DFT results

* gas-phase oxidative addition CuCp + Si2H6 → Cu(SiH3)2Cp: ωB97X-D3(BJ) activation entropy at 298 K and 1 bar (from separated reactants, singlet path) -150.0 J/(mol K), zero-point contribution to the activation enthalpy (from separated reactants, singlet path) 3.3 kJ/mol
* abstraction TiI4(g) + CH3(g) → TiI3(g) + CH3I(g): ωB97X-D3(BJ) activation entropy at 298 K and 1 bar (from separated reactants, doublet path) -132.7 J/(mol K), zero-point contribution to the activation enthalpy (from separated reactants, doublet path) 14.6 kJ/mol
* gas-phase protolysis Co(tmeda)Cl2 + HI → Co(tmeda)ClI + HCl, tmeda: tetramethylethylenediamine: ωB97X-D3(BJ) activation entropy at 298 K and 1 bar (from separated reactants, quartet path) -156.8 J/(mol K), zero-point contribution to the activation enthalpy (from separated reactants, quartet path) -1.3 kJ/mol
* ligand-exchange pathway from Nb(CH3)3Cl2 + SiH2Cl2 to Nb(CH3)2Cl3 + SiH2ClCH3 in the gas phase: ωB97X-D3(BJ) activation entropy at 298 K and 1 bar (from separated reactants, singlet path) -194.4 J/(mol K), zero-point contribution to the activation enthalpy (from separated reactants, singlet path) 8.6 kJ/mol